| Formula | Symmetry | System | lab value | Theory | Remark | Result |
|---|---|---|---|---|---|---|
| a single B adatom on bare NiSi(010), in the setting Pnma, whose b is the shortest axis | - | - | - | r2SCAN+rVV10 | this method missed its lab check on barriers; it lies within the top layers, so is no ordinary adatom; probably depends on the cell's size; the thin slab distorts; the surface is metastable, as it has a lower form | E$_d$ (hopping, second easiest direction) 1.265 eV |
| interstitial O near the interface of SiO$_2$ on Si$_{0.75}$Ge$_{0.25}$(110) strained to Si | - | d = 1.8 Å from interface 1 into Si$_{0.75}$Ge$_{0.25}$, q = 0: 2 Si neighbours, q = -2: 2 Si neighbours | - | HSE06 | one site in one model; one charge is only metastable; this method missed its lab check | defect level (0/-2) above E$_V$ of a-SiO$_2$ 5.71 eV; conduction band minimum of amorphous SiO$_2$ minus the (0/-2) charge transition level 1.77 eV; energy of the -1/-2 transition level relative to the valence-band edge of Si$_{0.75}$Ge$_{0.25}$ 1.25 eV; (-1/-2) charge transition level below the CBM of Si$_{0.75}$Ge$_{0.25}$ -0.35 eV; defect level (-1/-2) above E$_V$ of a-SiO$_2$ 5.06 eV; conduction band minimum of amorphous SiO$_2$ minus the (-1/-2) charge transition level 2.41 eV |
| Co substituting for Cu at the Σ5 (310)[001] symmetric tilt grain boundary in θ-CuAl2 | - | solute coverage of 1.1 nm⁻² | - | PBEsol | not checked against measurements; may include another fault beside the boundary | most-stable-site segregation energy, bulk CuAl$_2$ same-site reference, negative when bound -0.09 eV |
| amorphous In-Zn oxide (In:Zn = 1:3) | - | O atom (bonded to 4 In; 2.75 Å from the defect) at an O vacancy (charge +2; the missing O was bonded to 2 In and 2 Zn; nearest metals Zn at 2.3 Å, Zn at 2.4 Å, In at 2.5 Å, In at 2.6 Å and Zn at 2.9 Å) | - | HSE06 on r2SCAN geometries | such values missed their lab check; a learned potential made the glass | NQCC C_Q for ¹⁷O 2.60 MHz |
| cubic scandia | #206 | aluminum–vacancy complex (Al$_{\mathrm{Sc}}$–V$_{\mathrm{Sc}}$), global-minimum configuration found for each charge state | - | r2SCAN | the supercell may bias an open shell's anisotropy; not checked against measurements | P$_{min}$ (q = 0), lowest principal value of the elastic dipole tensor P$_{ij}$ (P > 0 for expansion) -10.8 eV; middle principal value of the elastic dipole tensor P$_{ij}$ at q = 0 (positive = expands the crystal) -4.4 eV; elastic dipole tensor, max. principal value (q = 0, > 0 for expansion) -1.6 eV |
| vanadium mononitride | #187 | iron diffusion via vacancies, at a V lattice site with a paired V vacancy, rich limits bounded by the pure elements or by spontaneously forming vacancies, no competing compounds included | - | optB86b-vdW on r2SCAN geometries | the same calculation in r2SCAN missed its lab check; diffusion in real samples may be far faster | V-rich activation energy for diffusion via equilibrium vacancies 6.98 eV; N-rich activation energy for diffusion via equilibrium vacancies 4.25 eV |
| aqueous-phase Al–O bond scission by HF + H$_3$O⁺ in the Al$_2$O$_3$ model cluster Al(OH)F(H$_2$O)-OAl(OH)$_2$(H$_2$O) | - | 3 additional explicit water molecules, 1 M preassociated etchant, incoming ligand binds to the metal first | - | ωB97M-V/C-PCM//B3LYP-D4 | this method missed its lab check; the metal has fewer neighbors than in many solids, so may react far more easily than its film; the metal may hold too few waters; ωB97M-V's barriers on metals are below measured ones; forms with a further bridge, which can be much lower, were left out | overall free-energy barrier ΔG‡ (25 °C, largest climb from the reactants or any earlier minimum) 37.1 kJ mol⁻¹; log10 of the per-bond transition state theory rate in s⁻¹ at 25 °C with 1 M preformed etchant complex 6.3 |
| a free-standing (110) film of 8 cation layers cut from monoclinic (P21/c) Hf0.5Zr0.5O2 | - | Hf and Zr in alternate planes, with 1 × (3 O replaced by 2 N) on each face per 38 Å² cell | - | one-shot HSE06 on r2SCAN+rVV10 orbitals and geometries | this method missed its lab check; the k-mesh can miss a band edge | depth of the bulk valence band maximum below the higher of the two surface vacuum levels 6.86 eV; IP (bulk VBM, lower-vacuum-level side) 6.55 eV |
| Co | P63/mmc | (20-21) surface, unreconstructed, terrace ending in a close pair of planes, vicinal to (10-10), lowest-energy edge termination in PBEsol, whose least coordinated atom is Co with 8 neighbours | Co (phase not stated): work function = 5 eV (clean surface in vacuum) | LDA on rescaled PBEsol geometries | not checked against measurements | WF 5.18 eV |
| In-Ga-O in the amorphous phase (In:Ga at. ratio 1:1) | - | In atom (with a share of the trapped electrons; neighbours O at 2.12 and 2.22 Å; nearest metal Ga at 3.09 Å; 2.48 Å from the defect) at an O vacancy holding one H (charge -1; as H on metal; the missing O was bonded to 2 In and 1 Ga; nearest metals Ga at 1.9 Å, In at 2.3 Å, In at 2.5 Å, In at 3.6 Å and Ga at 3.7 Å) | - | r2SCAN ΔSCF | not checked against measurements; a learned potential made the glass; it may ionize in a larger cell; metals trap two of the electrons, and in HSE06 such forms are almost never as stable as charge +1; without the cell's charged background, about 0.2 eV higher per unit of positive charge | core-electron binding energy shift ΔCEBE of In 3d from the In mean in the defect-free film -0.87 eV |
| reaction Ru(Me-amd)2(CO)2* + O* → Ru(Me-amd)2(CO)* + CO2* on Ru(0001) precovered with 5.0 O per nm² | - | 1.59 nm² cell, Me-amd: N,N'-dimethylacetamidinate | - | harmonic transition-state theory on optB88-vdW//rev-vdW-DF2 | the same calculation in rev-vdW-DF2 missed its lab check on clean surfaces' barriers; the barrier may be far too high, as the path may not begin at the reactant's lowest pose; a lower path, on which other bonds change too, may exist; the barrier may be too low, as DFT didn't follow the whole path; DFT didn't follow the whole path; may be too fast, as any rise to the separated fragments isn't counted | 200 °C forward rate constant per site at unit coverages, log10(k/s⁻¹) -13.2; 300 °C forward rate constant per site at unit coverages, log10(k/s⁻¹) -8.3; 400 °C forward rate constant per site at unit coverages, log10(k/s⁻¹) -4.8 |
| homogeneous gas-phase protolytic reaction between ScBr$_2$I and HI producing ScBrI$_2$ and HBr | - | - | - | ωB97M-V//ωB97X-D3(BJ) | this method missed its lab check on transition metals' reaction enthalpies | 298 K reaction enthalpy 13.7 kJ mol⁻¹; reaction free energy ΔG at 100 °C and 1 bar 14.2 kJ mol⁻¹; reaction free energy ΔG at 200 °C and 1 bar 14.4 kJ mol⁻¹; reaction free energy ΔG at 300 °C and 1 bar 14.6 kJ mol⁻¹; reaction free energy ΔG at 400 °C and 1 bar 14.8 kJ mol⁻¹ |
| β-gallium(III) oxide | #12 | beryllium–sulfur complex (Be$_{\mathrm{Ga}}$–S$_{\mathrm{O}}$), charge -1, at a 4-fold site of Ga and a 3-fold site of O, Cs symmetry | - | HSE06 at r2SCAN's lattice | - | average distance between the defect Be atom and 3 neighboring O atoms 1.642 Å |
| oxygen vacancy in amorphous Ga–Zn–O (Ga:Zn = 1:1) | - | site-averaged (14 sites), O site coordinated by 2 Ga + 1 Zn | - | HSE06 | a learned potential made the glass; not checked against measurements | lowest vacancy hopping barrier for a single hop in the +2 charge state 0.83 eV |
| zirconium mononitride | #225 | beryllium-for-nitrogen substitution (Be$_{\mathrm{N}}$) | - | optB86b-vdW on r2SCAN geometries | not checked against measurements | E$_{sol}$(Be) vs. bulk Be and N$_2$ 4.96 eV |
| zirconium orthosilicate | #141 | interstitial ruthenium (Ru$_{\mathrm{i}}$) | - | r2SCAN with HSE06 band edges | a lower state may be missing; the carriers may be the host's own; a charge may not be stable | highest thermodynamically stable charge state 5 e |